According to RPBE//rev-vdW-DF2, the reaction MoH2Cp2(g) + 2 SiH3CH3(g) → MoSi2(s) + 12/5 CpH(g) + 24/5 H2(g) (remark: this method missed its lab check, putting depositions too far uphill) has a ΔE_rxn (electronic) of 0.44 eV, a ΔrG at 200 °C, pi = 1 bar for every gas of -2.22 eV, a ΔrG at 300 °C, pi = 1 bar for every gas of -2.70 eV and a ΔrG at 400 °C, pi = 1 bar for every gas of -3.18 eV.

According to RPBE//rev-vdW-DF2, the reaction Rh(CH2CHCH2)(CO)2(g) + 8 H2O(g) → Rh(s) + 5 CO2(g) + 21/2 H2(g) (remark: this method missed its lab check, putting depositions too far uphill) has a ΔE_rxn (electronic) of 2.38 eV, a ΔrG at 200 °C, pi = 1 bar for every gas of -2.43 eV, a ΔrG at 300 °C, pi = 1 bar for every gas of -3.05 eV and a ΔrG at 400 °C, pi = 1 bar for every gas of -3.71 eV.

According to r2SCAN+rVV10//rev-vdW-DF2, the reaction Pt(acac)2(g) + 3/4 CH3CH(CH3)OH(g) → Pt(s) + 7/4 Hacac(g) + 3/4 CH3C(CH3)O(g) + 3/8 C2H4(g) + 1/2 CO(g) (Hacac: acetylacetone (enol), acac: acetylacetonate) (remark: this method missed its lab check, putting depositions too far uphill) has a ΔE_rxn (electronic) of -0.05 eV, a ΔrG at 200 °C, pi = 1 bar for every gas of -1.64 eV, a ΔrG at 300 °C, pi = 1 bar for every gas of -1.94 eV and a ΔrG at 400 °C, pi = 1 bar for every gas of -2.22 eV.

According to r2SCAN+rVV10//rev-vdW-DF2, the reaction ZrCpCl3(g) + 47/4 Al(CH3)3(g) → ZrAl3(s) + 23/4 Al(CH3)2Cp(g) + 3 AlCl(g) + 95/4 H2(g) (remark: this method missed its lab check, putting depositions too far uphill) has a ΔE_rxn (electronic) of 19.14 eV, a ΔrG at 200 °C, pi = 1 bar for every gas of 7.18 eV, a ΔrG at 300 °C, pi = 1 bar for every gas of 5.43 eV and a ΔrG at 400 °C, pi = 1 bar for every gas of 3.64 eV.

At the RPBE//rev-vdW-DF2 level, the reaction TiI4(g) + 4 SiH2Cl2(g) → TiSi2(s) + 2 SiI2(g) + 8 HCl(g) (remark: this method missed its lab check, putting depositions too far uphill) shows a ΔE_rxn (electronic) of 8.44 eV, a ΔrG at 200 °C, pi = 1 bar for every gas of 5.11 eV, a ΔrG at 300 °C, pi = 1 bar for every gas of 4.46 eV and a ΔrG at 400 °C, pi = 1 bar for every gas of 3.81 eV.

At the rev-vdW-DF2 level, the reaction MoCp2Cl2(g) + 2/3 BH3(g) → Mo(s) + 2 CpH(g) + 2/3 BCl3(g) (remark: this method missed its lab check, putting depositions too far uphill) shows a ΔE_rxn (electronic) of -0.41 eV, a ΔrG at 200 °C, pi = 1 bar for every gas of -1.30 eV, a ΔrG at 300 °C, pi = 1 bar for every gas of -1.48 eV and a ΔrG at 400 °C, pi = 1 bar for every gas of -1.65 eV.

According to optB88-vdW//rev-vdW-DF2, WCl₆ (g) + 3 Al(CH₃)₃ (g) = W (s) + 3 Al(CH₃)Cl₂ (g) + 3 C₂H₆ (g) (remark: this method missed its lab check, putting depositions too far uphill) has a ΔE_rxn (electronic) of -6.99 eV, a ΔrG at 200 °C, pi = 1 bar for every gas of -7.71 eV, a ΔrG at 300 °C, pi = 1 bar for every gas of -7.89 eV and a ΔrG at 400 °C, pi = 1 bar for every gas of -8.07 eV.

At the r2SCAN+rVV10//rev-vdW-DF2 level, the reaction Ni(iPr-dad)2(g) + 19 O2(g) → Ni(s) + 12 CO2(g) + 4 HCN(g) + 14 H2O(g) (iPr-dad: 1,4-diisopropyl-1,4-diazabutadiene) (remark: this method missed its lab check, putting depositions too far uphill) shows a ΔE_rxn (electronic) of -70.04 eV, a ΔrG at 200 °C, pi = 1 bar for every gas of -77.31 eV, a ΔrG at 300 °C, pi = 1 bar for every gas of -78.80 eV and a ΔrG at 400 °C, pi = 1 bar for every gas of -80.29 eV.

According to r2SCAN+rVV10//rev-vdW-DF2, the reaction Cu(acac)2(g) + [Al(N(CH3)2)3]2(g) → Cu(s) + 2 Al(N(CH3)2)2(acac)(g) + 2 CH3NCH2(g) + H2(g) (acac: acetylacetonate) (remark: this method missed its lab check, putting depositions too far uphill) has a ΔE_rxn (electronic) of 0.35 eV, a ΔrG at 200 °C, pi = 1 bar for every gas of -2.42 eV, a ΔrG at 300 °C, pi = 1 bar for every gas of -2.92 eV and a ΔrG at 400 °C, pi = 1 bar for every gas of -3.41 eV.